Simulation summary

Calculations on Sb3O7F [Cmmm] with PW91 (remark: doubtful) yield a density of states within about 0.4 eV of the Fermi level of 0.133 states/eV per atom.

Calculations on Ge₃Pt₄Si [Pm] with PBEsol yield a density of states within about 0.2 eV of the Fermi level of 0.254 states/eV per atom.